First-principles data

## SrLiBi [No. 109]
GGA-PBEsol results
volume: 29.6 Å³/atom

## ordered In₁.₅Al₀.₅Se₃ [No. 8]
r2SCAN+D4 results
calculated band gap: 0.71 eV

## ordered SnSe₀.₅Te₀.₅ [No. 166]
r²SCAN results
volume: 29.7 Å³/atom

## TiRuIrAl [No. 216]
r²SCAN results
remark: without LO-TO splitting
highest zone-center phonon frequency: 329 cm-1

## Mg₂SiO₄ [No. 36]
DD-PBE0+SOC results
calculated smallest direct gap: 8.305 eV
experiment: Mg2SiO4 (forsterite, Pnma): band gap 8.8 eV (298 K, approximate value)

## Ba₂CaMgN₈ [No. 5]
TPSS results
density of states within about 0.4 eV of the Fermi level: 0.498 states/eV per atom

## Au₂ZnSiTe₄ [No. 121]
PET-OMAD-S (machine-learned potential) results
remark: without LO-TO splitting
highest zone-center phonon frequency: 318 cm-1

## YAg₃P [No. 99]
r2SCAN+SOC results
volume: 19.7 Å³/atom